DFT results

Q: What does HSE06+rVV10 on r2SCAN+rVV10 geometries give for one Sc atom on a perfect, vacancy-free 1T-PtSe2 ML sheet (freestanding) (remark: the same calculation in r2SCAN+rVV10 missed its lab check; may not be converged)?
A: The energy at the penetration transition state, referenced to the free atom is -3.87 eV.

Task: estimate the ωB97M-V without VV10//ωB97X-D3(BJ) result for gaseous GeMe3(OH) (name: hydroxytrimethylgermane).
Answer: permanent electric dipole moment 1.81 D

Task: estimate the HSE06 ΔSCF on r2SCAN geometries result for a Zn atom (neighbours O at 1.91, 1.92, 2.04 and 2.39 Å; nearest metal Zn at 2.97 Å; 2.15 Å from the defect) at an O vacancy (charge +2; the missing O was bonded to 1 In, 1 Ga and 1 Zn; nearest metals Zn at 2.1 Å, Ga at 2.7 Å, In at 2.9 Å, Zn at 3.4 Å and Ga at 3.5 Å) in amorphous In-Ga-Zn oxide (In:Ga:Zn = 1:2:1) (remark: not checked against measurements; a learned potential made the glass; includes a lasting rearrangement of the glass; without the cell's charged background, about 0.2 eV higher per unit of positive charge).
Answer: core-electron binding energy shift ΔCEBE of Zn 2p from the Zn mean in the defect-free film 0.77 eV

Task: estimate the DFT-r2SCAN result for interstitial H in amorphous In-Ga oxide (In:Ga = 3:1) (charge -1, as a hydroxyl whose O is bonded to Ga at 1.85 Å, In at 2.27 Å, In at 2.40 Å, with the next O 1.99 Å from H) (remark: a learned potential made the glass; this method's wavenumbers just missed their lab check).
Answer: harmonic O-H stretching frequency 3549 cm⁻¹, bond length d(O-H) 0.977 angstrom and q_Bader(H) 0.62 e